When the (0 0 1) surface of ZnWO4 (zinc tungstate) in P2/c (thickness t = 7.4 Å) is calculated with DFT-LDA, the electron affinity is 5.67 eV. When a two-dimensional crystal of PbSnO2 in P2_1/m (layer number N = 1) is calculated with HSE06@PBE, the electron affinity is 1.93 eV. When the (11-20) surface of ordered Ga0.5Al0.5N in R3m (thickness t = 9.5 Å) is calculated with DFT (PBE), the electron affinity is 3.73 eV. We ran DFT (PBEsol) on a (110)-oriented film of AgCl (silver chloride) (~10 Å thick) and found that its electron affinity is 4.67 eV.